DFT results

Compound & Symmetry & System & Method & Remark & Result \\
\hline
BiIn2IrO8 & No. 65 & - & rSCAN & - & total magnetic moment per atom 0.17 μ_B/atom \\
InCaI3 & No. 160 & - & DD-RSH-CAM & - & calculated minimum direct band gap 5.225 eV \\
CrH3 & Pm-3m & - & r2SCAN & - & total magnetic moment per atom 0.67 μ_B/atom \\
AlBNAs & No. 156 & lattice fixed to that of AlBNP & revTPSS & - & calculated band gap Eg 0.00 eV \\
O3-NaTiO2 & R-3m & - & PBEsol & - & DOS within ~0.2 eV of EF 0.491 states/eV per atom; mean Fermi velocity ⟨vF⟩ 3.189 10⁵ m/s \\
Sn6Ru5Co & No. 12 & (001) plane strained biaxially by +1.2% & CHGNet 0.3.0 (machine-learned potential) & - & strain energy per atom 1.823 meV atom⁻¹; half-trace of the in-plane stress tensor (compression negative) 1.250 GPa \\
Mn2NiCo & No. 187 & - & HSE06 & doubtful: the run may have ended in a false, metastable or unconverged electronic or spin state; without LO-TO splitting & highest-frequency Γ mode without LO–TO splitting 307 1/cm \\
C2H8N4O3 & No. 14 & at 1.5 gigapascals & vdW-DF-C09 & doubtful & harmonic mean of the directional hole effective masses 3.266 m₀ \\
NbMoW2Ru4Co8 & I4mm & at 5 GPa & v2-sregTM & - & calculated band gap Eg 0.00 eV \\
Zn17Y2 & No. 166 & - & PBEsol & - & calculated band gap Eg 0.00 eV \\
PdRb2H6 & No. 225 & (001) plane strained biaxially by -0.5% & r2SCAN & - & strain energy per atom 0.070 meV atom⁻¹; half-trace of the in-plane stress tensor (compression negative) -0.133 GPa \\
Cu3Nb & No. 139 & - & SOGGA & - & formation energy from the elements 0.09 eV atom⁻¹ \\